Compound	Space group	Case	Method	Remark	Result
Fe5SbAs3	Imm2	-	PBEsol+DMFT	-	largest screened d-shell local moment in the paramagnetic phase 1.415 μ_B; maximum short-time (τ = 0) d-shell moment 2.133 μ_B; quasiparticle mass enhancement 1/Z 2.462
cubic CoN	Fm-3m	-	PBEsol+DMFT	-	largest screened d-shell local moment in the paramagnetic phase 0.305 μ_B; maximum short-time (τ = 0) d-shell moment 1.387 μ_B; quasiparticle mass enhancement 1/Z 1.456
tetragonal FeNi₄PdSb	P4/mmm	at the lattice parameters of FePt₄PdSb	PBEsol+DMFT	-	largest screened d-shell local moment in the paramagnetic phase 2.881 μ_B; maximum short-time (τ = 0) d-shell moment 2.985 μ_B
monoclinic Y₂FeC₂	C2/m	under biaxial strain of -1.5% in the (001) plane	PBEsol+DMFT	-	largest screened d-shell local moment in the paramagnetic phase 0.571 μ_B; maximum short-time (τ = 0) d-shell moment 1.808 μ_B; quasiparticle mass enhancement 1/Z 1.644
orthorhombic Mn₃Ir₁₃	Amm2	-	PBEsol+DMFT	not the ground state	largest screened d-shell local moment in the paramagnetic phase 2.982 μ_B; maximum short-time (τ = 0) d-shell moment 3.355 μ_B
Ru4PtGa5	P4/mmm	-	PBEsol+DMFT	-	largest screened d-shell local moment in the paramagnetic phase 0.164 μ_B; maximum short-time (τ = 0) d-shell moment 1.456 μ_B; quasiparticle mass enhancement 1/Z 1.190
Hf2V2C3N	R-3m	-	PBEsol+DMFT	-	largest screened d-shell local moment in the paramagnetic phase 0.174 μ_B; maximum short-time (τ = 0) d-shell moment 1.761 μ_B; quasiparticle mass enhancement 1/Z 1.243
Zr4NiGaN2	P-6m2	on the lattice of Ti4NiGaN2	PBEsol+DMFT	-	largest screened d-shell local moment in the paramagnetic phase 0.045 μ_B; maximum short-time (τ = 0) d-shell moment 1.006 μ_B; quasiparticle mass enhancement 1/Z 1.034
tetragonal CrGeAl₂	I4/mmm	-	PBEsol+DMFT	-	largest screened d-shell local moment in the paramagnetic phase 1.837 μ_B; maximum short-time (τ = 0) d-shell moment 2.572 μ_B
trigonal InMnVBr₆	P312	-	PBEsol+DMFT	-	largest screened d-shell local moment in the paramagnetic phase 4.778 μ_B; maximum short-time (τ = 0) d-shell moment 4.803 μ_B
rhombohedral V₃Mn₄Ge	R-3m	-	PBEsol+DMFT	-	largest screened d-shell local moment in the paramagnetic phase 0.680 μ_B; maximum short-time (τ = 0) d-shell moment 2.165 μ_B; quasiparticle mass enhancement 1/Z 1.713
trigonal TiVSn₂S₈	P-3m1	under biaxial strain of -3.6% in the (0001) plane	PBEsol+DMFT	-	largest screened d-shell local moment in the paramagnetic phase 0.780 μ_B; maximum short-time (τ = 0) d-shell moment 1.897 μ_B; quasiparticle mass enhancement 1/Z 1.710
orthorhombic TaZr₃Co₄	Pmmm	-	PBEsol+DMFT	-	largest screened d-shell local moment in the paramagnetic phase 0.597 μ_B; maximum short-time (τ = 0) d-shell moment 1.528 μ_B; quasiparticle mass enhancement 1/Z 1.554
Mn2CoSn	F-43m	at 10 GPa	PBEsol+DMFT	-	largest screened d-shell local moment in the paramagnetic phase 3.367 μ_B; maximum short-time (τ = 0) d-shell moment 3.557 μ_B
trigonal Co₂NiAg₃	P3m1	under biaxial strain of -1% in the (0001) plane	PBEsol+DMFT	-	largest screened d-shell local moment in the paramagnetic phase 1.528 μ_B; maximum short-time (τ = 0) d-shell moment 1.837 μ_B; quasiparticle mass enhancement 1/Z 4.030
CrAl	Fd-3m	-	PBEsol+DMFT	-	largest screened d-shell local moment in the paramagnetic phase 0.258 μ_B; maximum short-time (τ = 0) d-shell moment 2.106 μ_B; quasiparticle mass enhancement 1/Z 1.407
orthorhombic ordered NiSCl₀.₅I₀.₅	Pmm2	-	PBEsol+DMFT	-	largest screened d-shell local moment in the paramagnetic phase 0.259 μ_B; maximum short-time (τ = 0) d-shell moment 1.099 μ_B; quasiparticle mass enhancement 1/Z 1.296
tetragonal ScMn₂Sn₂	I4/mmm	-	PBEsol+DMFT	not the ground state	largest screened d-shell local moment in the paramagnetic phase 2.958 μ_B; maximum short-time (τ = 0) d-shell moment 3.249 μ_B
tetragonal CoPtNi₂Ge₂	P4mm	-	PBEsol+DMFT	-	largest screened d-shell local moment in the paramagnetic phase 0.475 μ_B; maximum short-time (τ = 0) d-shell moment 1.457 μ_B; quasiparticle mass enhancement 1/Z 1.620
hexagonal Ni₂In	-	-	PBEsol+DMFT	-	largest screened d-shell local moment in the paramagnetic phase 0.132 μ_B; maximum short-time (τ = 0) d-shell moment 1.000 μ_B; quasiparticle mass enhancement 1/Z 1.501
isoferroplatinum (FePt₃)	-	at 5 gigapascals	PBEsol+DMFT	not the ground state	largest screened d-shell local moment in the paramagnetic phase 2.890 μ_B; maximum short-time (τ = 0) d-shell moment 3.034 μ_B
La2Ir3NiP4	P-4m2	+1.2% shear strain between [110] and [001]	PBEsol+DMFT	-	largest screened d-shell local moment in the paramagnetic phase 0.120 μ_B; maximum short-time (τ = 0) d-shell moment 0.996 μ_B; quasiparticle mass enhancement 1/Z 1.097
VBiO3	Pm-3m	-	PBEsol+DMFT	not the ground state	largest screened d-shell local moment in the paramagnetic phase 1.757 μ_B; maximum short-time (τ = 0) d-shell moment 2.089 μ_B; quasiparticle mass enhancement 1/Z 6.228
tetragonal Fe₄Rh₅Zn	P4/mmm	-	PBEsol+DMFT	-	largest screened d-shell local moment in the paramagnetic phase 2.866 μ_B; maximum short-time (τ = 0) d-shell moment 3.019 μ_B
Pt2NiAgCo8	P2/m	-2% uniaxial strain along [010]	PBEsol+DMFT	-	largest screened d-shell local moment in the paramagnetic phase 1.226 μ_B; maximum short-time (τ = 0) d-shell moment 1.752 μ_B; quasiparticle mass enhancement 1/Z 2.820
orthorhombic VFe₅	Cmmm	-	PBEsol+DMFT	-	largest screened d-shell local moment in the paramagnetic phase 1.895 μ_B; maximum short-time (τ = 0) d-shell moment 2.403 μ_B
tetragonal Mn₃B₂	P4/mbm	at 6 gigapascals	PBEsol+DMFT	-	largest screened d-shell local moment in the paramagnetic phase 0.994 μ_B; maximum short-time (τ = 0) d-shell moment 2.164 μ_B; quasiparticle mass enhancement 1/Z 2.316
trigonal Pt₆FeIr	P-3m1	-	PBEsol+DMFT	-	largest screened d-shell local moment in the paramagnetic phase 2.966 μ_B; maximum short-time (τ = 0) d-shell moment 3.094 μ_B
Ni2O3	R-3m	at 4.5 GPa	PBEsol+DMFT	-	largest screened d-shell local moment in the paramagnetic phase 0.279 μ_B; maximum short-time (τ = 0) d-shell moment 1.282 μ_B; quasiparticle mass enhancement 1/Z 1.572
Ta2VW3	P4/mmm	-	PBEsol+DMFT	-	largest screened d-shell local moment in the paramagnetic phase 0.141 μ_B; maximum short-time (τ = 0) d-shell moment 1.782 μ_B; quasiparticle mass enhancement 1/Z 1.048
trigonal CuSiF₆	P-31c	-	PBEsol+DMFT	-	largest screened d-shell local moment in the paramagnetic phase 0.964 μ_B; maximum short-time (τ = 0) d-shell moment 0.982 μ_B
tetragonal LaNiGa₃	I4mm	uniaxially strained by -0.75% along [001]	PBEsol+DMFT	-	largest screened d-shell local moment in the paramagnetic phase 0.039 μ_B; maximum short-time (τ = 0) d-shell moment 0.983 μ_B; quasiparticle mass enhancement 1/Z 1.088